Rb2Te3 (space group Pnma); HSEsol; magnetic moment: 0.0 Bohr magnetons per atom
Sr3Nb5O15 (space group P4/mbm); r²SCAN; magnetic moment: 0.0 Bohr magnetons per atom
LiSr₂Ge (space group R3m); rev-vdW-DF2 (remark: the magnetic order is undecided); magnetic moment: 0.1 Bohr magnetons per atom
MgAg₃In₃ (space group R3m); r²SCAN; magnetic moment: 0.0 Bohr magnetons per atom
Sc₇Au₂Se₂ (space group Imm2); r²SCAN (remark: the magnetic order is undecided); magnetic moment: 0.2 Bohr magnetons per atom
KNd₂CuS₄ (space group Cmcm); HSE06 (remark: 4f moments left out); magnetic moment: 0.0 Bohr magnetons per atom
ScAl3N4 (space group Amm2); r²SCAN; magnetic moment: 0.0 Bohr magnetons per atom
LaPdSiH (space group P4/nmm); r²SCAN; magnetic moment: 0.0 Bohr magnetons per atom
HgInAsSe (space group R3m); r²SCAN; magnetic moment: 0.0 Bohr magnetons per atom
InZr₂S₄ (space group P2/m); r²SCAN; magnetic moment: 0.0 Bohr magnetons per atom
BaZnPF (space group P4/nmm); r2SCAN+rVV10; magnetic moment: 0.0 Bohr magnetons per atom
Sc₂Ni₂Cu (space group Immm); r2SCAN+rVV10; magnetic moment: 0.0 Bohr magnetons per atom
Nd2CoN3 (space group Immm); r²SCAN (remark: 4f moments left out); magnetic moment: 0.3 Bohr magnetons per atom
FeCoSi (space group C2/m); r²SCAN (remark: the magnetic order is undecided); magnetic moment: 0.0 Bohr magnetons per atom
Mg2ZnO3 (space group Cmc21); r²SCAN; magnetic moment: 0.0 Bohr magnetons per atom
Zr₆ZnBi₂ (space group P6̄2m); r2SCAN+rVV10; magnetic moment: 0.0 Bohr magnetons per atom